Computed values

DFT (r2SCAN) gives substitutional C on the O site near the amorphous Al2O3/bixbyite In2O3(001) interface (0.4 Å into the amorphous Al2O3 from interface 1) (remark: one site in one model; shallow levels aren't counted; the defect moves or rebonds away from this site; includes a wider rearrangement of the stack) a stable charge state with the Fermi level at the valence band maximum of bixbyite In2O3 of 6 e and a stable defect charge at EF − E_VBM = Eg in bixbyite In2O3 of 4 e.